DFT-r2SCAN run on InAs (F-43m) with Ti on 3.12% of the In sites (5.6×10²⁰ cm⁻³), periodic array of neutral dopants, at the undoped r2SCAN+rVV10 lattice, site symmetry -42m, no spin-orbit coupling (remark: not checked against measurements; another form is close in energy, and other methods may prefer it) finished: mean energy of the minority-spin Ti d level in the conduction band (above the valence band edge) = 1.84 eV, bottom of the minority-spin Ti d level in the conduction band (above the valence band edge) = 1.46 eV, top of the minority-spin Ti d level in the conduction band (above the valence band edge) = 2.44 eV, filling of the minority-spin Ti d level in the conduction band = 0.0 %, share on Ti of the minority-spin Ti d level in the conduction band = 46 %